Calculated properties

## As vacancy near where Al<sub>2</sub>O<sub>3</sub> meets the cation-terminated (001) face of In<sub>0.5</sub>Ga<sub>0.5</sub>As, 1.9 Å deep in In<sub>0.5</sub>Ga<sub>0.5</sub>As from its bottom cation-terminated (001) interface with Al<sub>2</sub>O<sub>3</sub> (interface 2), site with 2 Ga and 2 In nearest neighbors
HSE06 results
remark: one site in one model; one charge is only metastable; includes a wider rearrangement of the stack; this method missed its lab check
defect level (+1/-1) above E<sub>V</sub> of a-Al<sub>2</sub>O<sub>3</sub>: 2.66 eV
conduction band minimum of amorphous Al<sub>2</sub>O<sub>3</sub> minus the (+1/-1) charge transition level: 2.78 eV
thermodynamic charge transition level ε(0/-1) referenced to the In<sub>0.5</sub>Ga<sub>0.5</sub>As valence band maximum: 0.65 eV
depth of the (0/-1) level below the In<sub>0.5</sub>Ga<sub>0.5</sub>As conduction band minimum: -0.14 eV
defect level (0/-1) above E<sub>V</sub> of a-Al<sub>2</sub>O<sub>3</sub>: 2.57 eV
conduction band minimum of amorphous Al<sub>2</sub>O<sub>3</sub> minus the (0/-1) charge transition level: 2.86 eV

## tetragonal P4mm BaTiO<sub>3</sub>(001) ferroelectric capacitor with Pd(001) electrodes under short-circuit boundary conditions, 17 cation planes thick, ending in TiO2, fcc Pd strained to fit the film, abrupt single-domain model, planes counted from the interface that the polarization points away from
r2SCAN+rVV10 results
remark: not checked against measurements
out-of-plane component of the cation–anion relative polar displacement for cation layer 1: 0.07 angstrom
out-of-plane component of the cation–anion relative polar displacement for cation layer 2: 0.07 angstrom
out-of-plane component of the cation–anion relative polar displacement for cation layer 3: 0.11 angstrom
out-of-plane component of the cation–anion relative polar displacement for cation layer 4: 0.08 angstrom
out-of-plane component of the cation–anion relative polar displacement for cation layer 5: 0.11 angstrom
out-of-plane component of the cation–anion relative polar displacement for cation layer 6: 0.08 angstrom

## wurtzite BeO (space group P63mc), Sb on Be's site, with the pure elements as reservoirs
r2SCAN with HSE06 band edges results
remark: not converged with the cell's size; not checked against measurements
ΔH<sub>f</sub> (E<sub>F</sub> = E<sub>VBM</sub> + E<sub>g</sub>/2): 11.19 eV
most stable charge state with the Fermi level at midgap: 1 e

## the transition state for diffusion of B into the Si-terminated C54-TiSi2(111) surface, axes a < b < c, 1.5 B atoms/nm², between its most stable site up to 2.15 Å deep and that 2.15 to 4.3 Å deep
rev-vdW-DF2 results
remark: the clean surface is partly reconstructed
maximum host-atom displacement: 0.64 angstrom
strain energy in the host matrix: 1.41 eV

## Al in bcc Mo (at the Σ7 (321)[-111] STGB), substitutional solute on the Mo site, 1.08 atoms nm⁻²
r2SCAN results
shortest Al–Mo interatomic distance: 2.55 angstrom
Bader-analysis charge state of the aluminum solute (negative = electrons gained): 1.16 e
grain boundary expansion relative to the clean boundary, measured along the boundary normal: -0.03 angstrom

## Si(nPr)Cl3 adsorbed on bare β-Mo2N(001), coverage 0.69 per nm², reacted: split into SiC3H7Cl2 (on Mo) and Cl (on Mo), 1 Si-Cl bond opened
rev-vdW-DF2 results
remark: the same calculation in r2SCAN+rVV10 missed its lab check; the surface is metastable, as it has a lower form; other products may be lower
adsorption energy of the reacted state relative to the gas-phase molecule (negative if exothermic): -3.37 eV

## the gas-phase dissociative electron attachment e⁻ + MoH6 → MoH5 + H⁻
r2SCAN-D4//ωB97X-D3(BJ) results
remark: not checked against measurements
minimum energy thermochemically required for the reaction at 0 K: 1.86 eV

## Br overlayer of adatoms on Al-terminated Al<sub>3</sub>Ti(110), slab cell with a surface area of 1.4 nm²
rev-vdW-DF2 results
remark: not checked against measurements; the surface itself rearranges
average formation energy per adsorbate at a coverage of 7.1 nm⁻², relative to gas-phase Br<sub>2</sub>: -1.90 eV

## gas-phase reaction InBr3(OH2) → InBr3 + H2O
r2SCAN-D4//PBE0-D3(BJ) results
remark: this method missed its lab check
DH_298 (bond dissociation enthalpy): 73.5 kJ mol⁻¹

## SiH<sub>2</sub>OC(CH<sub>3</sub>)(CHC(CH<sub>3</sub>)(O))* → acac* + SiH<sub>2</sub>* on Co(0001), acac: acetylacetonate
harmonic transition-state theory on rev-vdW-DF2 results
remark: this method missed its lab check on barriers; the saddle has no imaginary mode on a rigid slab; the barrier may be far too high, as the path may not begin at the reactant's lowest pose
log10 of the forward rate coefficient in s⁻¹ at 200 °C: 4.6
log10 of the forward rate coefficient in s⁻¹ at 300 °C: 6.0
log10 of the forward rate coefficient in s⁻¹ at 400 °C: 7.0
log10 of the reverse reaction rate per site in s⁻¹ at unit coverages and 300 °C: 8.3

## *NH<sub>2</sub>CH<sub>2</sub>CH<sub>2</sub>NH<sub>2</sub> → *NH<sub>2</sub>CH<sub>2</sub>CH<sub>2</sub>NH + *H on the Al/Ni-terminated NiAl(110) facet
r2SCAN+rVV10//rev-vdW-DF2 results
remark: not checked against measurements
Δ<sub>r</sub>E for separately adsorbed species: -0.20 eV

## face-centred cubic Cu(111) contact with a 4-atomic-layer rocksalt-structure TaC(001) interlayer, films in order from the bottom, supercell of 9/5/9 surface cells, strained ≤ 1.3% to match, close-packed rows of each film at 16° then 16° to those of the film below, no misorientation between the two leads
r2SCAN + Landauer transport results
remark: this method missed its lab check on sharp joins of pure metals; an idealized interface
specific resistance: 2.02 fΩ m²
mean electron reflection probability: 69.2 %
Landauer G/A: 0.3434 ×10¹⁵ S/m²

## O2 adsorbed on bare Si0.5Ge0.5(100), with buckled dimers (p(2×2)), coverage 0.82 per nm², intact
r2SCAN+rVV10 results
remark: one random arrangement of the alloy; at best metastable, as a reacted form is lower in r2SCAN+rVV10
length of the shortest adsorbate-to-surface O-Ge bond: 1.88 angstrom
length of the shortest adsorbate-to-surface O-Si bond: 1.71 angstrom
largest change in O-O bond length on adsorption: 0.281 angstrom

## Al (space group No. 225), Si_Al at the (111) intrinsic stacking fault
r2SCAN (VASP) results
Q<sub>Bader</sub>(Si), site nearest the fault plane: -1.5 e
d<sub>min</sub>(Si–Al) at the site closest to the fault plane: 2.800 angstrom
distance of the Si atom from its nominal position when occupying the site nearest the fault plane: 0.02 angstrom
Bader charge of Si far from the fault: -1.6 e
distance from Si to its nearest Al neighbor in the bulk-like region far from the fault: 2.808 angstrom
off-site shift Δr(Si) at a site remote from the fault: 0.00 angstrom

## (111) face of TiN with NH filling all positions of the missing next nitrogen layer, Cl atom (in Cl3Ti; bonded to Ti; accepting an H bond from N; Cl-Ti 2.31 Å; one of 2 alike) of the adsorbed product of the step N-H* + TiCl4 → N-TiCl3* + HCl, 1.08 nm⁻² coverage
r2SCAN ΔSCF on r2SCAN+rVV10 geometries results
remark: its lab check passed, but had no case like this; an idealized termination; the product may have lower forms
Cl 2p3/2 XPS peak position on a Fermi-referenced binding-energy scale calibrated with one measured line: 197.92 eV

## Y-substituted wurtzite Al<sub>0.75</sub>Sc<sub>0.25</sub>N (16.7% cation-site substitution), (0001) thin film, in-plane biaxial strain +2%, one Al<sub>28</sub>Sc<sub>12</sub>Y<sub>8</sub>N<sub>48</sub> quasirandom supercell, homogeneous ferroelectric switching along the path through the planar h-BN-like configuration
PBEsol results
remark: not checked against measurements
transition-state energy for polarization switching, relative to the initial polar state: 100.1 meV per formula unit
energy of the switched state referenced to the as-built state, dopants staying on the same sites: 1.3 meV per formula unit

## normal spinel MgAl<sub>2</sub>O<sub>4</sub>, Re substituting for Mg (Re<sub>Mg</sub>)
HSE06 results
remark: this charge state isn't settled
r<sub>min</sub>(Re–O), charge state q = +5: 1.72 angstrom
Re off-site displacement, q = +5: 0.40 angstrom
r<sub>min</sub>(Re–O), charge state q = +4: 1.73 angstrom
Re off-site displacement, q = +4: 0.40 angstrom
r<sub>min</sub>(Re–O), charge state q = +3: 1.83 angstrom
Re off-site displacement, q = +3: 0.01 angstrom

## F-terminated α-cristobalite SiO<sub>2</sub>(101) (4.9 F/nm²), surface F atom (bonded to Si; 0.5 Å below the surface's top heavy atom; one of 4 alike)
HSE06 ΔSCF on r2SCAN+rVV10 geometries results
remark: its lab check passed, but had no case like this
F 1s photoelectron peak position on a vacuum-referenced binding-energy scale calibrated with one experimental line: 693.34 eV

## O atom loss from gaseous H<sub>2</sub>NO to form NH<sub>2</sub>
CCSD(T)//ωB97X-D3(BJ) results
remark: not checked against measurements
dissociation energy at 0 K: 3.70 eV

## bare CoSi2(111), ending in a Si-Co-Si trilayer, surface Si atom (bonded to 3 Co and 3 Si, and to N of the adsorbate; 0.1 Å below the adsorbate-free surface's top heavy atom) beside intact adsorbed MeNH2, coverage 0.91 per nm²
RPBE ΔSCF on r2SCAN+rVV10 geometries results
remark: its lab check passed, but had no case like this
Si 2p3/2 XPS peak position on a Fermi-referenced binding-energy scale calibrated with one measured line: 99.58 eV
Si 2p3/2 CLS relative to the substrate component: 0.09 eV

## F atom loss from gaseous CHF<sub>2</sub>CHF<sub>2</sub> to form CHF<sub>2</sub>CHF, parent molecule: 1,1,2,2-tetrafluoroethane
PBE0-D3(BJ)//ωB97X-D3(BJ) results
remark: not checked against measurements
dissociation energy at 0 K: 4.93 eV

## polar orthorhombic (Pca21) ZrO2 with Sc on 6.25% of the cation sites and Ta on 6.25% of the cation sites, stress-free, one quasi-random Zr28Sc2Ta2O64 cell
r2SCAN results
remark: not checked against measurements
bulk modulus (Voigt–Reuss–Hill average): 201 GPa
G<sub>VRH</sub>: 105 GPa

## bare Cu(111), one impact of a neutral 25 eV Ar atom, incident along the normal, on a line that passes 1.39 Å from Cu at the top and 1.43 Å from Cu at the top, slab at 0 K, depths below the host's highest atom, negative above it
r2SCAN molecular dynamics results
remark: one trajectory, not a mean
kinetic energy of the substrate at t = 235.1 fs: 5.21 eV

## pristine Ru(0001), ordered monolayer of the thiol C12H23F3S (R-SH → RS* + ½ H2, R = 12,12,12-trifluorododecyl), molecules packed at 3.17 per nm², 1 to a cell
rev-vdW-DF2 results
remark: not checked against measurements
SAM formation energy per molecule vs the unfunctionalized surface and gas-phase precursor (negative if exothermic): -3.20 eV
ΔE<sub>rxn</sub> per unit area (vs uncoated surface + gas, negative if exothermic): -10.2 eV/nm²
substrate work function before coating: 5.34 eV